Calculated properties

Compound, Space group, Method, Result
bismuth monosulfide (BiS), C2/m, r²SCAN+rVV10, net magnetic moment μ 0.00 μB/atom
AgTe₂I, P2₁/c, r²SCAN+rVV10, formation energy per atom -0.15 eV/atom